DFT results

C (carbon) (Fd-3m), divacancy (V2), spin magnetic moments of 1 and 2 μB in charge states +1 and 0, respectively / DD-r²SCAN (remark: the spin is unsure; such values missed their lab check) / emission width at 0 K (electron capture at charge +1) 0.23 eV / emission width at 0 K (hole capture at charge 0) 0.20 eV